DFT results

ordered LaIn₀.₅Ga₁.₅Al₂ (Amm2, orthorhombic) by SCAN -> near-Fermi-level density of states (DOS, window half-width ≈ 0.2 eV) 0.501 states/eV per atom
ordered CaCuSi₀.₅Ge₀.₅ (P-6m2, hexagonal) by WC -> near-Fermi-level density of states (DOS, window half-width ≈ 0.2 eV) 0.807 states/eV per atom